Computed values

At the r2SCAN+U level, ZnFe(PO$_{4}$)$_{2}$ in P2$_{1}$/m, #11 shows an O 2p PDOS per atom integrated over occupied states of 5.0 and an E$_{F}$-referenced center of mass of the occupied O 2p partial DOS of -3.02 eV.

According to r²SCAN, Ti$_{4}$InBi in Cmmm, #65 has a Ti 3d PDOS per atom integrated over occupied states of 3.0, an E$_{F}$-referenced center of mass of the occupied Ti 3d partial DOS of -1.35 eV, an In 5s PDOS per atom integrated over occupied states of 1.2, an E$_{F}$-referenced center of mass of the occupied In 5s partial DOS of -6.25 eV, an In 5p PDOS per atom integrated over occupied states of 2.6 and an E$_{F}$-referenced center of mass of the occupied In 5p partial DOS of -2.64 eV.

According to r²SCAN, AgAuZn in P6$_{3}$/mmc, #194 has an Ag 4d PDOS per atom integrated over occupied states of 9.9, an E$_{F}$-referenced center of mass of the occupied Ag 4d partial DOS of -4.86 eV, an Au 5d PDOS per atom integrated over occupied states of 9.8, an E$_{F}$-referenced center of mass of the occupied Au 5d partial DOS of -4.83 eV, a Zn 3d PDOS per atom integrated over occupied states of 10 and an E$_{F}$-referenced center of mass of the occupied Zn 3d partial DOS of -7.65 eV.

At the r²SCAN level, Ti2TaZn in P4/mmm shows a Ti 3d PDOS per atom integrated over occupied states of 3.0, an E$_{F}$-referenced center of mass of the occupied Ti 3d partial DOS of -1.21 eV, a Ta 5d PDOS per atom integrated over occupied states of 4.2, an E$_{F}$-referenced center of mass of the occupied Ta 5d partial DOS of -1.43 eV, a Zn 3d PDOS per atom integrated over occupied states of 9.9 and an E$_{F}$-referenced center of mass of the occupied Zn 3d partial DOS of -7.13 eV.